the gas-phase dissociation AsH2(OH)⁻ → AsH2 + OH⁻
functional: ωB97M-V//ωB97X-D3(BJ)
remark: not checked against measurements; more diffuse functions might bind the anion more; the ion is at best metastable
dissociation energy (T = 0 K): 1.09 eV

Mo(110), with half a layer of O in threefold hollows (2×1), surface Mo atom (bonded to 2 O and 10 Mo, and to O of the adsorbate; 1.1 Å below the adsorbate-free surface's top heavy atom) beside intact adsorbed tricarbonyl(1,3-cyclohexadiene)ruthenium, coverage 0.89 per nm²
functional: r2SCAN+rVV10
remark: at best metastable, as a reacted form is lower
Mo-O bond length (min): 2.04 Å
max. Mo-O bond distance: 2.12 Å
smallest bonded Mo–Mo distance: 2.63 Å
Mo-Mo bond length (max): 3.18 Å
r(Mo_surf–O_ads): 2.23 Å

amorphous In-Zn oxide (In:Zn = 1:1), O atom (bonded to 1 In and 3 Zn; 3.66 Å from the defect) at an O vacancy (charge 0; the missing O was bonded to 1 In and 3 Zn; nearest metals Zn at 1.4 Å, Zn at 1.8 Å, Zn at 1.9 Å, In at 2.3 Å and Zn at 3.0 Å)
functional: LAK on r2SCAN geometries
remark: such values missed their lab check; a learned potential made the glass; the sign means little, as η is near 1
electric quadrupole coupling constant C_Q of the O-17 nucleus: 2.96 MHz

trigonal SiO$_{2}$ (space group P3$_{1}$21), α-quartz type, under purely uniaxial tensile stress along [2$\bar{1}$$\bar{1}$0]
functional: RPBE
remark: past the peak, where the crystal may have given way
true stress in tension at 30.6% strain: 36.1 GPa

O vacancy with added N near the amorphous HfO$_{2}$/amorphous InGa$_{3}$Zn$_{2}$O$_{8}$ interface, in the amorphous HfO$_{2}$, 0.1 Å away from interface 2
functional: HSE06
remark: one site in one model; the defect moves or rebonds away from this site; a lower structure may be missing; includes a wider rearrangement of the stack; its depth differs with its charge; not checked against measurements
binding energy with respect to atomic N (positive = exothermic binding) at E$_{F}$ = E$_{V}$ of amorphous InGa$_{3}$Zn$_{2}$O$_{8}$: 5.84 eV
E$_{bind}$ of N (isolated-atom reference, positive = stable against loss of the atom), E$_{F}$ at mid-gap of amorphous InGa$_{3}$Zn$_{2}$O$_{8}$: 2.98 eV

gas-phase reaction AlBr3(PMe3) → AlBr3 + PMe3
functional: a collision-limit estimate on PBE0-D3(BJ)
remark: not checked against measurements
log10 of an upper bound on the high-pressure rate constant in s⁻¹ at 200 °C: 0.2
log10 of an upper bound on the high-pressure rate constant in s⁻¹ at 300 °C: 3.5
log10 of an upper bound on the high-pressure rate constant in s⁻¹ at 400 °C: 5.7

Si(111) with a single hydrogen atom chemisorbed on each first-layer silicon atom, etch step (*Si)SiF3 + HF(g) + H2O(g) → *SiH + H2O(g) + SiF4(g) (HF breaking the last Si-Si back bond, with H2O as the proton's relay), cell area 1.15 nm²
functional: RPBE//r2SCAN+rVV10
remark: r2SCAN+rVV10 missed its lab check on barriers; a lower path may exist
activation energy from the adsorbed state: 1.83 eV
barrier height relative to the separated reactants: 1.56 eV
activation energy of the reverse reaction starting from the adsorbed products: 2.66 eV

gas-phase ion-pair formation e⁻ + ZrCl3(OPh) → ZrCl2(OPh)⁺ + Cl⁻ + e⁻
functional: ωB97M-V//ωB97X-D3(BJ)
remark: not checked against measurements
minimum energy thermochemically required for the reaction at 0 K: 8.55 eV

Ru(0001) with one fcc-bound H atom per top-layer Ru atom, surface Ru atom (bonded to 2 H and 9 Ru, and to C of the adsorbate; 0.1 Å above the adsorbate-free surface's top heavy atom; one of 2 alike) beside reacted CF (turned into CHF (with H from the slab, on Ru)), surface concentration Γ = 0.99 nm⁻²
functional: r2SCAN ΔSCF on r2SCAN+rVV10 geometries
remark: its lab check passed, but had no case like this; other products may be lower
E$_{B}$(Ru 3d5/2) (E$_{F}$ = 0, calibrated to one experimental line): 279.87 eV
Ru 3d5/2 BE shift from the substrate signal: -0.12 eV
Ru 3d5/2 initial-state shift vs. the substrate line: -0.15 eV
Ru 3d5/2 core-level shift from the substrate line (final-state part only): 0.03 eV

V_O complex with 2 N replacing 2 neighboring O, near the a-HfO$_{2}$/a-In$_{3}$GaZn$_{2}$O$_{8}$ interface, in the amorphous HfO$_{2}$, 0.1 Å away from interface 1
functional: r2SCAN
remark: one site in one model; a metastable level in HSE06; the glass itself may hold the carrier; a nearby site is lower; a lower state of another sort isn't counted; the defect moves or rebonds away from this site; includes a wider rearrangement of the stack; the same calculation in HSE06 missed its lab check
thermodynamic transition level ε(+2/+1) relative to the valence band maximum of amorphous In$_{3}$GaZn$_{2}$O$_{8}$: 0.91 eV

gas-phase dissociative ionization e⁻ + SiMe2(NMe2)2 → SiMe2(NMe2)⁺ + NMe2 + 2 e⁻
functional: CCSD(T)//ωB97X-D3(BJ)
remark: not checked against measurements
minimum energy thermochemically required for the reaction at 0 K: 9.59 eV

La in place of Hf paired with a vacancy of O at the 180° domain wall on (010) in polar orthorhombic (Pca21) HfO2, with the tetragonal pattern reversed and the polar layers in register, which is locally Pbca, charge +1, defect at (0, 0, 0) and (-0.25, -0.25, 0.25) of the non-polar parent's cell, 3-fold O site, one defect per 53 Å² of wall, wall moving with oxygen crossing the cation plane
functional: HSE06 on r2SCAN+rVV10 geometries
remark: not checked against measurements
domain-wall propagation barrier in the absence of the defect, at equal wall area: 0.930 eV

tetragonal LaIr$_{2}$Si$_{2}$ (space group I4/mmm), r2SCAN-optimized geometry
functional: r2SCAN + Boltzmann transport with a constant mean free path
remark: this method missed its lab check; so anisotropic that a polycrystal's value can lie far from the mean
1/(e·abs(mean R$_{H}$)) at 295 K: 2.12 ×10²² cm⁻³
Hall mobility μ$_{H}$ at 295 K per nanometer of mean free path: 1.57 cm²/(V s)

dissociative electron ionisation of an isolated LaCl$_{2}$I molecule into LaCl$_{2}$⁺, atomic iodine and 2 outgoing electrons
functional: r2SCAN-D4//ωB97X-D3(BJ)
remark: not checked against measurements; includes a large, rough spin-orbit shift
minimum energy thermochemically required for the reaction at 0 K: 9.75 eV

amorphous InGaZnO4 with 6.9 OH per nm², etch step *In + *OH + HI(g) → *In-I + H2O(g) (HI turning OH into H2O, with its I going to In), 1.16 nm² cell
functional: rev-vdW-DF2//r2SCAN+rVV10
remark: not checked against measurements; one patch of a glass that a learned potential made; the surface is metastable, as it has a lower form
ΔE$_{ads}$ before reaction (negative if bound): -0.39 eV
overall reaction energy, separated reactants to separated products: -1.06 eV
energy of the separated products relative to the separated reactants, at the most favourable site found: -1.26 eV
reaction energy before product desorption, relative to the separated reactants: -1.54 eV

H on O's site in a stack of orthorhombic Hf0.5Zr0.5O2 between W(001) electrodes, 1.9 Å from the electrode's outer plane at interface 1, at a site bonded to 2 Hf + 1 W, 7.5×10¹³ per cm²
functional: r2SCAN
remark: one site in one model
Bader electron transfer from the defect to the electrode: 0.31
H–W bond length, the shortest bond of the H atom: 1.85 Å
hydrogen Bader charge: -0.66 e